Calculated properties

FePd4 (I4/m, No. 87) was studied in DFT (r2SCAN), where its shear modulus equals 54 GPa and its Young's modulus equals 147 GPa.
Within DFT (r2SCAN), KPrTe2 (R-3m) is found to have a shear modulus of 17 GPa and a Young's modulus of 43 GPa.
Co2La9Pb3 (P-3m1, No. 164) was studied in DFT (r2SCAN), where its shear modulus equals 21 GPa and its Young's modulus equals 53 GPa.
Within DFT (r2SCAN), NSc6Zr2 (C2/c, No. 15) is found to have a shear modulus of 43 GPa and a Young's modulus of 108 GPa.